| crystal | space group | theory | line resistivity at 8 nm linewidth and 300 K (square cross-section, r2SCAN) [μΩ·cm] |
|---|---|---|---|
| Pt4AlSi | P4/mmm | r2SCAN | 20.1 |